First-principles data

formula  system  method  remark  C_Q(⁷¹Ga) [MHz]
amorphous Ga-Zn oxide (Ga:Zn = 1:1)  Ga atom (bonded to 4 O; 3.82 Å from the defect) at an O vacancy (charge 0; the missing O was bonded to 1 Ga and 3 Zn; nearest metals Zn at 1.6 Å, Zn at 1.6 Å, Zn at 1.9 Å, Ga at 2.2 Å and Ga at 3.2 Å)  HSE06 on r2SCAN geometries  such values missed their lab check; a learned potential made the glass  15.1